Calculations on Si-site B at the (101) twin boundary in the C54 phase of TiSi2 (substituting for Si on the boundary plane, one solute atom per 0.80 nm², with a the shortest axis and c the longest) with r²SCAN (remark: not checked against measurements) yield a segregation energy from a substitutional site in bulk TiSi2 (negative if bound) of -0.76 eV.